Formula  System  Functional  Remark  Result
hydrolysis of the Si–N bond in the silicon nitride cluster model Si(OH)3-NH2 by water in aqueous solution  4 additional explicit water molecules, pure water, associative pathway, not the lowest one found  r²SCAN-D4/SMD//B3LYP-D4  this method missed its lab check; ωB97M-V's Si-N barriers are far below those from measured etch rates  Gibbs energy barrier at 25 °C (largest rise from the reactants or any minimum reached first) 35.0 kJ/mol
H3O⁺-assisted cleavage of the Si–N bond by HF in water for the Si(NH2)3-NHBH2 cluster model of SiBN  3 additional explicit water molecules, 1 M preassociated etchant, associative pathway  LC-ωPBE-D3(BJ)/SMD//B3LYP-D4  this method missed its lab check; probably overstates the barrier, as another protonated group would leave first; ωB97M-V's Si-N barriers are far below those from measured etch rates  Gibbs energy barrier at 25 °C (largest rise from the reactants or any minimum reached first) 117.8 kJ/mol; log10 of the Eyring rate per bond in s⁻¹ (25 °C, 1 mol/L of preassociated etchant) -7.8
the aqueous cleavage of the Si-O bond of Si(OH)2-O in the ring Si(OH)2O(Si(OH)2O) (a cluster model of strained SiO2) by OH⁻  3 further explicit waters, etchant at 1 mol/L, associative path  DLPNO-CCSD(T)/CBS//B3LYP-D4 plus ωB97M-V/SMD solvation  this method missed its lab check  Gibbs energy barrier at 25 °C (largest rise from the reactants or any minimum reached first) 49.1 kJ/mol; log10 of the Eyring rate per bond in s⁻¹ (25 °C, 1 mol/L of etchant) 4.2
W–O bond-breaking reaction in the etching of WO3 by aqueous HF2⁻ with NH4⁺, modeled by the WO2(OH)-OWO2OH cluster  +3 explicit H2O, 1 M etchant in already associated form, alternative to the lowest route found, entering ligand binds the metal first  ωB97M-V/C-PCM//B3LYP-D4  this method missed its lab check; the metal has fewer neighbors than in many solids, so may react far more easily than its film; the metal may hold too few waters; ωB97M-V's barriers on metals are below measured ones; forms with a further bridge, which can be much lower, were left out  Gibbs energy barrier at 25 °C (largest rise from the reactants or any minimum reached first) 63.9 kJ/mol